First-principles data

At the SevenNet-0 (machine-learned potential) level, ScCu3O6 (Cmmm) shows a frequency of the lowest Γ-point optical mode (negative values denote imaginary frequencies) of 100.3 cm-1.
At the HSE06 level, Pb3Hf2S7 (I4/mmm) shows a theoretical E_gap of 1.41 eV.
At the r2SCAN level, Ti6Fe2Co3Ir (I4mm) (biaxially strained by -4.5% in the (110) plane) shows a density of electronic states g(E) within roughly 0.4 eV on either side of the Fermi level of 0.584 states/eV per atom, an electron spin polarization in an energy window around E_F of 51.93 % and a largest on-site spin moment of 1.404 μB.
According to SevenNet-l3i5 (machine-learned potential), Y3Cu2In3 (P-62m) has a cell volume per atom of 23.0 A^3/atom.